r²SCAN predicts that BeZnSe2 (Pmn21) has a mean lattice thermal conductivity at 300 K of 17.23 W/(m K) and a mean lattice thermal conductivity at 300 K with a single isotope of each element of 18.50 W/(m K).
PET-OMAD-S (machine-learned potential) gives SrZnSn3 (#107) a shear modulus (Hill average) of 3.10 GPa, a Young's modulus (Hill average) of 9.10 GPa, a Poisson's ratio (Hill average) of 0.467, a longitudinal speed of sound in a polycrystal of 2.829 km/s, a transverse speed of sound in a polycrystal of 0.703 km/s and an elastic Debye temperature of 79.71 K.